DFT results

compound	symmetry	functional	result
P3 Sc1 Zn3	R3m	r²SCAN	ρ_calc 4.36 g cm⁻³; energy relative to competing phases 15 meV/atom; energy of cohesion 3.32 eV/atom
N4 Nd3 Pa1	Pm-3m	r2SCAN+rVV10	ρ_calc 9.18 g cm⁻³; energy relative to competing phases 127 meV/atom; DOS(EF) 0.48 per eV per atom
Au4 Bi2 Zn3	I4/mmm	r2SCAN+rVV10	spin polarization of the current (negative for minority spin) 0.0 %; root mean square Fermi velocity 9.34 10⁵ m/s; min. plasma freq. over all directions 4.23 eV; ρ × λ 16.8 10⁻¹⁶ Ω m²; best-axis ρλ product 14.3 10⁻¹⁶ Ω m²; ρ0λ along the worst transport axis 25.9 10⁻¹⁶ Ω m²
Re1 Tc3 Zr2	Cmcm	anisotropic Eliashberg theory in r2SCAN	anisotropic Eliashberg Tc (r2SCAN) 10.7 K